Simulation summary

1. C18H32MnN2O8P2 [P-1]: r2SCAN+rVV10 and HSE06 highest polar longitudinal frequency 3532 cm-1